Computed values

crystal, space group, case, functional, volume [Å³/atom]
Nb₂Sr₂Ba₂O₉, P3̄, -, r²SCANh, 16.1
chalcopyrite magnesium silicon arsenide, -, -, HSEsol, 23.0
K2LiCrF6, Fm-3m, -, r²SCAN+U, 12.5
ZrTi2O3, P-62m, -, DFT-PBE, 11.2
AuGd₂RbO₅, P4/mbm, -, DFT-PBE, 15.0
Bi₃ULa₂, C2/m, -, DFT-PBE, 35.4
SnNiSr₈, I4/mmm, treated as non-magnetic, DFT-r2SCAN, 50.9
Mn₄GeAs, P4mm, -, DFT-r2SCAN, 15.6